HSE06 on r2SCAN geometries predicts that an O atom (neighbours Ga at 1.96 Å (which has 5 O), In at 2.07 Å (5 O), In at 2.08 Å (4 O); 3.39 Å from the defect) at an O vacancy (charge +1; the missing O was bonded to 2 In and 1 Ga; nearest metals In at 1.9 Å, In at 2.0 Å, Ga at 2.1 Å, Ga at 2.9 Å and In at 3.5 Å) in InGaZnO4 in a low-density amorphous state at 5.24 g/cm³ (remark: not checked against measurements; a learned potential made the glass; this form is never the stable one in HSE06) has an oxygen-17 isotropic hyperfine coupling (HFC) of -65.4 MHz, a principal value of A(¹⁷O) with the smallest magnitude of -54.0 MHz, an intermediate-magnitude principal value of the ¹⁷O hyperfine tensor of -54.4 MHz and an oxygen-17 principal hyperfine parameter A of largest magnitude of -87.8 MHz.